Calculated properties

crystal; symmetry; case; method; remark; substitution energy [eV]
Pd₁₃W₃; #38; Hf dopant on a W site (next to 11 Pd and 1 W), 1 out of 6; r²SCAN; -; -2.90
Co3CuS8; R-3; Te substituting for S (next to 3 Co and 1 S), 1 in 16; GGA-PBEsol; -; 0.83
ScZrN; P3m1; P substituting for N, 1 in 9; r²SCAN; -; 1.74
tetradymite-type Sb₂SeTe₂; #166; Au dopant on a Sb site, 1 out of 14; mBEEF; doubtful: it includes the strain energy of another functional's geometry; 0.69
SrHOI; P63mc; Te substituting for I, 1 in 8; GGA-PBEsol; -; 2.33
WPd4Au; Pmmm; Li substituting for Pd (next to 4 Au, 7 Pd and 1 W), 1 in 24; SevenNet-l3i5 (machine-learned potential); -; -1.05
AlPdSrBa; #160; Zn dopant on an Al site, 1 out of 7; r²SCAN; -; 0.05
WV₄Ti; #216; Ta dopant on a vanadium site, 1 out of 16; r²SCAN; -; 0.49
NiCoSi; #62; Mo dopant on a Co site, 1 out of 8; DFT-LDA; doubtful: it includes the strain energy of another functional's geometry; 1.30
Ga2TeS; -; Ge substituting for Ga (next to 1 Ga, 1 S and 2 Te) in a sheet, 1 in 16; SOGGA; doubtful: it includes the strain energy of another functional's geometry; 1.24
Ga₇MgBa₂; #115; Sn dopant on a Mg site, 1 out of 4; r2SCAN+D3(BJ); -; -0.11
CdHg2Se2Te; Cm; Sb substituting for Te, 1 in 6; r²SCAN; -; 1.44